compound & system & theory & remark & result \\
\hline
hydroxylated α-cristobalite SiO$_{2}$(101) with 4.9 single silanols per nm² & reaction O-Ti(C5H5)(NMe2)2* + O3 → O-Ti(NMe2)2(C5H5O3)* (oxidant's insertion; following O-H* + TiCp(NMe2)3 → O-Ti(C5H5)(NMe2)2* + HNMe2; the grafted Ti is bonded to one O of the surface), 1.63 nm² surface cell & HSE06-D3(BJ)//r²SCAN+rVV10 & not checked against measurements; an electron probably moves on adsorption; the surface has already gained unpaired spins & adsorption energy before reaction (negative if bound) -0.99 eV \\
β-Si$_{3}$N$_{4}$(0001) slab capped with 6.0 NH$_{2}$/nm² and 6.0 NH/nm² & etch step (*N)2(*NH)SiF + HF(g) → (*N)2SiF2···*NH2 (HF adding across the Si-N back bond (to *NH); biaxially strained by +2%), 1.56 nm² surface cell & RPBE//r²SCAN+rVV10 & not checked against measurements & adsorption energy before reaction (negative if bound) -0.43 eV \\
otherwise uncovered (110) surface of InAs & reaction AsH3(g) + Cl* → AsH2* + HCl(g) (exchange with a surface group; the molecule's H atom bonds to the surface group's Cl atom, and the rest of the molecule stays on the surface) at a surface In atom, H on an adjacent As, 1.57 nm² surface cell & RPBE//r²SCAN+rVV10 & not checked against measurements & adsorption energy before reaction (negative if bound) -0.07 eV; reaction energy (from the separated reactants to the separated products) 0.80 eV \\
silicon (110) surface with one Si–H bond per top-layer atom & reaction Si-H* + AlMe3 → Si-AlMe2* + CH4 (ligand exchange on a hydrogen-ended surface), 1.25 nm² supercell & HSE06-D3(BJ)//r²SCAN+rVV10 with a ωB97M-V cluster correction & not checked against measurements & adsorption energy before reaction (negative if bound) -0.50 eV; reaction energy (from the separated reactants to the separated products) -0.61 eV; reaction energy (from the separated reactants to the adsorbed products, before desorption) -0.77 eV; desorption energy of the gaseous product 0.16 eV \\
slab of Ge(111) whose top-layer atoms are each capped with one H & etch step Cl2(g) → Cl (on a further Ge) + Cl (on the site's neighbour Ge), with the surface's Ge-Ge and Ge-Ge parted, and Ge-H formed (the first reaction of Cl2 near the Ge-Ge back bond of (*Ge)3GeH), 1.25 nm² surface cell & r²SCAN+rVV10 & not checked against measurements & adsorption energy before reaction (negative if bound) -0.29 eV; reaction energy (from the separated reactants to the product) -1.02 eV \\
otherwise H-covered 4H-SiC(11-20) & reaction SiCl3CH3(g) → SiCl2CH3* + Cl* (dissociative adsorption; SiCl2CH3 goes to the C atom and Cl to the Si atom) at two bonded surface atoms (bare Si and bare C), 1.07 nm² cell & RPBE//r²SCAN+rVV10 & not checked against measurements & adsorption energy before reaction (negative if bound) 0.22 eV; reaction energy (from the separated reactants to the product) 0.13 eV \\
bare wurtzite ZnO(10-10) & reaction ZnEt2 → ZnEt* + Et* (dissociative adsorption), 1.34 nm² cell & r²SCAN+rVV10 & not checked against measurements & adsorption energy before reaction (negative if bound) -1.80 eV; reaction energy (from the separated reactants to the product) -1.78 eV; reaction energy (from the separated reactants to the product, at the best site found) -1.83 eV \\
hydroxylated α-Al2O3(0001), with 15.3 bridging OH per nm² & reaction O-H* + Ir(acac)3 → O-Ir(acac)2* + Hacac (first ligand exchange), 1.37 nm² cell & HSE06-D3(BJ)//r²SCAN+rVV10 & not checked against measurements; a bond of the adsorbed molecule has already changed; a structure isn't fully relaxed & adsorption energy before reaction (negative if bound) -1.20 eV \\
otherwise H-terminated InN(0001) & reaction AlCl3(g) + NH2* → NH(AlCl2)* + HCl(g) (exchange with a surface group; the two bonds swap partners) at a surface In atom, H adatoms at 0.75 per surface atom, one of them on an adjacent In, 1.30 nm² cell & RPBE//r²SCAN+rVV10 & not checked against measurements; the surface rearranged as it relaxed & adsorption energy before reaction (negative if bound) -1.55 eV \\
hydroxylated monoclinic HfO2(-111), with 2.3 terminal OH and 2.3 bridging OH per nm² & reaction O-H* + AsCl3 → O-AsCl2* + HCl (first ligand exchange), 1.31 nm² cell & r²SCAN+rVV10 & not checked against measurements; includes a rearrangement of the surface; the reference surface relaxed to a lower form; the surface rearranged as it relaxed & adsorption energy before reaction (negative if bound) -1.38 eV \\
clean Ge(001)-2×1 & reaction SiHCl3(g) → SiCl3* + H* (dissociative adsorption; SiCl3 goes to the Sn atom and H to the Ge atom) at the two atoms of one dimer (bare Ge and bare Sn), 2.56 nm² cell & r²SCAN+rVV10 & not checked against measurements & adsorption energy before reaction (negative if bound) -0.44 eV; reaction energy (from the separated reactants to the product) -1.40 eV \\
amorphous InGaZnO4 with 6.9 OH per nm² & reaction OH* + EtOH → OEt* + H2O (surface group's replacement), 1.16 nm² cell & HSE06-D3(BJ)//r²SCAN+rVV10 & not checked against measurements; one patch of a glass that a learned potential made & adsorption energy before reaction (negative if bound) -1.00 eV; reaction energy (from the separated reactants to the separated products) 0.11 eV; reaction energy (from the separated reactants to the separated products, at the best site found) -0.18 eV; reaction energy (from the separated reactants to the adsorbed products, before desorption) -0.58 eV; desorption energy of the gaseous product 0.68 eV \\